First-principles data

At the r²SCAN with hybrid band edges level, a-Nb0.9Hf0.1O2.1N0.23/InAs (remark: a learned potential made the glass; this method failed its lab check) shows a conduction band offset (insulator minus the semiconductor) of 1.987 eV and a valence band offset (barrier for holes from the semiconductor into the insulator) of 2.255 eV. At the r²SCAN+rVV10 with HSE06 band edges level, a Rh(111)/rock salt-type MgO(001) stack shows an n-type SBH of 3.85 eV. At the r²SCAN with HSE06 band edges level, Mo2N on β-Ga2O3(001) (remark: this method failed its lab check) shows an n-type SBH of 0.26 eV and a p-type SBH of 3.92 eV. According to r²SCAN+rVV10, InSb(110)/NdSF(001) has a work of separation (WoS) of 0.31 J m⁻², a shortest nearest-neighbor distance across the interface of 3.43 Å and an interface dipole potential of -0.43 eV. At the r²SCAN+rVV10 level, a NiAl(110)/C40-type TaSi2(0001) stack shows an interfacial cleavage energy of 3.74 J m⁻², an adhesion energy W_ad (capped at twice the metal's surface energy) of 3.74 J m⁻², a wetting angle θ of 29 degrees and an equilibrium interfacial distance d_0 of 2.04 Å. According to r2SCAN, amorphous SiO2/largely crystalline HfO2 with a layer of Th oxide at 10.9×10¹⁴ cations/cm² (remark: a learned potential made the glass; this method failed its lab check) has a threshold voltage shift ΔV_th of -0.515 V, a thickness increase of 4.755 Å and an energy per cation relative to the crystalline oxide of 0.618 eV. At the r²SCAN+rVV10 with HSE06 band edges level, SiO2(110) [I-42d]/cubic LaAlO3(110) shows a VBO (film relative to the substrate) of -1.91 eV and a CBO (film relative to the substrate) of 1.05 eV. As measured, the interface of SiO2 with LaAlO3 has a valence band offset of 2.5 eV (LaAlO3's edge is the higher). At the r²SCAN with HSE06's opening level, amorphous SiO2/largely crystalline HfO2 with an oxide layer of 50% Li and 50% Nb (remark: a learned potential made the glass) shows a theoretical slab band gap of 4.291 eV. According to r²SCAN+rVV10, I41/amd Mo2N(001) on P63/mmc BN(0001) has a shortest nearest-neighbor distance across the interface of 2.37 Å and an interface dipole potential of 0.85 eV. At the HSE06 with spin–orbit coupling level, InAs0.0625P0.9375/In0.5625Ga0.4375As0.9375P0.0625 on InP(110) shows a CBO (second layer relative to the first layer) of -0.277 eV, a VBO (first layer relative to the second layer) of -0.381 eV, a theoretical energy gap of the first layer of 1.313 eV and a theoretical energy gap of the second layer of 0.655 eV. According to HSE06 with spin–orbit coupling, the junction between Zn0.8125Cd0.1875S0.125Te0.875 and ZnxCd1−xSe (x = 0.125), pseudomorphic on Zn0.125Cd0.875Se(001) has a CBO (second layer relative to the first layer) of -1.039 eV, a VBO (first layer relative to the second layer) of 0.755 eV, a theoretical energy gap of the first layer of 1.734 eV and a theoretical energy gap of the second layer of 1.450 eV. According to r²SCAN+rVV10, CaF2(110)/RuO2(100) (remark: this method missed its lab check) has an out-of-plane high-frequency dielectric constant of the film of 2.21. At the r²SCAN+rVV10 with HSE06 band edges level, F-43m SiC(110) on Ia-3 Y2O3(110) shows a VBO (film relative to the substrate) of 2.31 eV and a CBO (film relative to the substrate) of -1.15 eV. At the r²SCAN with HSE06 band edges level, NiAs/AlGaN2(0001) (remark: this method failed its lab check) shows an n-type SBH of 1.24 eV and a p-type SBH of 2.94 eV. According to a dielectric-dependent hybrid with spin–orbit coupling, β-Al1.5In0.5O3/β-AlGaO3 on β-Al1.5In0.5O3(001) has a CBO (second layer relative to the first layer) of 0.077 eV, a theoretical energy gap of the first layer of 6.105 eV and a theoretical energy gap of the second layer of 6.037 eV. According to r²SCAN+rVV10, NiF2(100)/HfS2(0001) has a work of separation (WoS) of 0.27 J m⁻², a shortest nearest-neighbor distance across the interface of 2.99 Å and an interface dipole potential of 0.47 eV.